DFT results

compound	space group	case	method	remark	change in relaxed cleavage energy per tantalum atom (energy of segregation from the crystal to the cleaved surface, negative means embrittlement) [eV]	change in relaxed work of separation ΔW_sep/W_sep,0 relative to the pure crystal [%]
Mo	Im-3m	cleavage through a sheet of Ta on Mo sites in the (100) plane, 2.52 Ta per nm² or 1 per 4 primitive cells of the plane, neutral cell, cut between atomic planes 1.58 Å apart	r2SCAN+rVV10 on r2SCAN geometries	the same calculation in r2SCAN missed its lab check; may be of another magnetic state; r2SCAN probably overstates the clean faces' magnetism	0.29	1.6